Calculations on inward diffusion of Cl at the Mo(111) surface (1.9 Cl atoms/nm², from its most stable site on the surface to that 2.15 to 4.3 Å deep) with BEEF-vdW + harmonic transition-state theory on rescaled rev-vdW-DF2 geometries and vibrations (remark: not checked against measurements; the saddle leads to a state with a displaced host atom) yield a log10 of the rate coefficient in 1/s at 200 °C of -81.3, a log10 of the rate coefficient in 1/s at 300 °C of -65.1 and a log10 of the rate coefficient in 1/s at 400 °C of -53.8.